{"formula": "hydrogenated a-SiCN containing 21 atom % H (Si46N32C26H28 supercell)", "case": "one Ne atom, at one cell's bottleneck, in a ring of 10 Si, 7 C and 3 N atoms, centred 1.83 Å from the nearest atom of the undisturbed glass, closest contact Ne to H 1.97 Å", "xc": "r²SCAN on r²SCAN+rVV10 geometries", "remark": "not checked against measurements; the glass is a bond-switching model", "bottleneck energy of the easiest permeation path through the glass, relative to the permeant in vacuum [eV]": 0.33, "diffusion activation energy E_D (maximum along the most favourable pathway through the glass, measured from the most stable site) [eV]": 0.38}
{"formula": "solution-phase exchange [NbO(O2)2(H2O)2]⁻ + H2O2 ⇄ [Nb(O2)3(H2O)2]⁻ + H2O (solvent: water)", "case": "ligand, in any protonation state: peroxide", "xc": "DLPNO-CCSD(T)/CBS//B3LYP-D4 plus ωB97M-V/SMD solvation with no outer waters", "remark": "not checked against measurements, and ωB97M-V/SMD's mean absolute error on binding constants is 9.3 log units", "logarithm of the equilibrium constant (log_10 K) at 25 °C": 3.7}
{"formula": "β-phase Si3N4(0001) at coverages of 6.0 NH2 nm⁻² and 6.0 NH nm⁻²", "case": "reaction Ga-N-H* + AlCl3 → Ga-N-AlCl2* + HCl (next cycle's ligand exchange; following N-H* + GaMe3 → N-GaMe2* + CH4 and then N-GaMe2* + NH3 → N-GaMe(NH2)* + CH4 and then N-GaMe(NH2)* + NH3 → N-Ga(NH2)2* + CH4; the grafted Ga is bonded to one N and one NH2 of the surface), 1.50 nm² cell", "xc": "r²SCAN+rVV10", "remark": "other bonds change too", "length of the newly formed Al–N bond in the product [Å]": 1.87}
{"formula": "Zn2SnO4 (dizinc stannate)", "sg": "P4_122, #91", "case": "point defect Ba_{Sn}", "xc": "HSE06", "remark": "a further charge may be stable", "lowest stable defect charge state [e]": -2}
{"formula": "amorphous In-Ga-O with In:Ga = 1:1", "case": "O atom (bonded to 1 In and 2 Ga; 2.89 Å from the defect) at an O vacancy with one H 2.5 Å away (charge -1; as H on metal; the missing O was bonded to 3 In; the metals nearest to the vacant site are In at 1.6 Å, In at 1.9 Å, In at 2.2 Å, Ga at 3.2 Å and In at 3.5 Å)", "xc": "r2SCAN", "remark": "not checked against measurements; a learned potential made the glass; metals trap two of the electrons, and in HSE06 such forms are almost never as stable as charge +1; without the cell's charged background, about 0.2 eV higher per unit of positive charge; with the core hole its sign may differ", "O 1s binding energy shift without final-state effects, relative to the O average in the defect-free film [eV]": -0.41, "initial-state oxygen 1s core-electron binding energy minus that of the same atom without the defect [eV]": -0.24}
{"formula": "amorphous In-Ga-Zn oxide (In:Ga:Zn = 2:1:3)", "case": "O atom (bonded to 2 In, 1 Ga and 1 Zn; 3.23 Å from the defect) at an O vacancy (charge 0; the missing O was bonded to 3 In and 1 Zn; nearest metals Zn at 1.9 Å, In at 1.9 Å, In at 2.1 Å, In at 2.3 Å and Ga at 3.3 Å)", "xc": "r2SCAN", "remark": "such values missed their lab check; a learned potential made the glass", "¹⁷O C_Q [MHz]": -2.36, "η_Q": 0.57}
{"formula": "reaction Ni(iPr-dad)* + O* → Ni* + CH3CH(CH3)NCH(O)CHNCH(CH3)CH3* on Ni(111)", "case": "iPr-dad: 1,4-diisopropyl-1,4-diazabutadiene", "xc": "optB88-vdW//rev-vdW-DF2", "remark": "this method puts whole depositions too far uphill", "ΔE of reaction with adsorbates at infinite separation [eV]": 1.41}
{"formula": "one N2 molecule on free-standing graphene with an N_4V_2 defect (a divacancy whose 4 rim atoms are N)", "xc": "RPBE-D3(0) on r²SCAN+rVV10 geometries", "remark": "r2SCAN+rVV10 missed its lab check on the few such cases measured; the gas bonds to the opening on its way, and may stay there; the molecule splits and forms again on the way; partly strain, at r2SCAN+rVV10's lattice constant", "saddle-point energy for passage through the sheet, referenced to the gas phase [eV]": 5.40, "activation barrier E_a for the physisorbed species to penetrate the sheet [eV]": 5.54}